Calculated properties

* Cu5Ni3Pt2 (space group P-6m2, #187), Au(Pt) defect, 16.7% Au doping: DFT (PBEsol) D(E) averaged from about 0.4 eV below to about 0.4 eV above EF 1.003 states/eV per atom, largest atomic spin magnetic moment 0.162 μB
* Sc7As2Te2 (space group Imm2, #44): DFT-LDA (remark: doubtful: the average over energy may be far from the value at the Fermi level itself, and can even change the other way) D(E) averaged from about 0.4 eV below to about 0.4 eV above EF 1.062 states/eV per atom
* Pd3RuSc4 (space group P4/mmm, #123): HISS D(E) averaged from about 0.4 eV below to about 0.4 eV above EF 0.406 states/eV per atom
* Mg2ZrPt3 (space group P4/mmm): r2SCAN meta-GGA D(E) averaged from about 0.4 eV below to about 0.4 eV above EF 0.459 states/eV per atom
* NbHfCN (space group P3m1, #156): WC D(E) averaged from about 0.4 eV below to about 0.4 eV above EF 0.339 states/eV per atom
* CoW3B3 (space group Cmcm, #63), B(i)× defect, 42-site supercell: HSE06 hybrid DFT D(E) averaged from about 0.4 eV below to about 0.4 eV above EF 0.268 states/eV per atom
* Ni3La2MgSb4 (space group P-4m2, #115), Mg(Sb)× defect (site 3 of 3), 30-site supercell: r2SCAN+rVV10 D(E) averaged from about 0.4 eV below to about 0.4 eV above EF 0.384 states/eV per atom
* Zn3Cu4 (space group R-3, #148), Al(Zn) defect, 16.7% Al doping: optB88-vdW D(E) averaged from about 0.4 eV below to about 0.4 eV above EF 0.247 states/eV per atom
* Ti3Rh2NiGaAl2 (space group Amm2), neutral N interstitial, 27-atom cell: SG4 D(E) averaged from about 0.4 eV below to about 0.4 eV above EF 0.579 states/eV per atom
* Cs2AgPbCl6 (space group I4/m), neutral Ag-on-Cl antisite, 40-atom cell: HSE06 hybrid DFT D(E) averaged from about 0.4 eV below to about 0.4 eV above EF 0.127 states/eV per atom
* Ga2IrHf5 (space group Fmmm, #69), Xe(i)× defect, 32-site supercell: DFT (PBEsol) D(E) averaged from about 0.4 eV below to about 0.4 eV above EF 0.880 states/eV per atom
* Rh3BaGe2 (space group P6/mmm, #191): vdW-DF3-opt1 D(E) averaged from about 0.4 eV below to about 0.4 eV above EF 0.364 states/eV per atom
* Ti2CAs (space group P63/mmc), Al substituting for As, 12.5% Al: DFT (PBEsol) D(E) averaged from about 0.4 eV below to about 0.4 eV above EF 0.501 states/eV per atom
* In4Ag15Au (space group P4/mmm, #123): DFT-LDA D(E) averaged from about 0.4 eV below to about 0.4 eV above EF 0.307 states/eV per atom
* Cu6AgIr (space group P4/mmm, #123): r2SCAN meta-GGA D(E) averaged from about 0.4 eV below to about 0.4 eV above EF 0.562 states/eV per atom
* FeCo2Si (space group Fm-3m, #225), Pd(Fe) defect, 1 in every 8 substituted: DFT (PBEsol) (remark: doubtful) D(E) averaged from about 0.4 eV below to about 0.4 eV above EF 0.918 states/eV per atom, total spin moment per cell 37.61 μB